DFT results

| compound | space group | system | method | distance from the Sr atom to its nearest neighbour, P (charge +1) [Å] | displacement of the Sr atom from the lattice site (charge +1) [Å] | distance from the Sr atom to its nearest neighbour, P (charge 0) [Å] | displacement of the Sr atom from the lattice site (charge 0) [Å] | distance from the Sr atom to its nearest neighbour, P (charge -1) [Å] | displacement of the Sr atom from the lattice site (charge -1) [Å] |
|---|---|---|---|---|---|---|---|---|---|
| Ga3AlP4 | P-43m | Sr on Al's site, an ordered alloy | DD-RSH-CAM | 2.77 | 0.68 | 2.77 | 0.48 | 2.75 | 0.11 |